Crystal & Symmetry & Case & Method & Remark & Defect formation energy [eV] \\
\hline
TiPd6In & P4/mmm & neutral Ti-on-Pd antisite (next to 8 Pd and 4 Ti), 32-atom cell, from the pure elements & HSE & doubtful: it includes the strain energy of another functional's geometry & 0.2 \\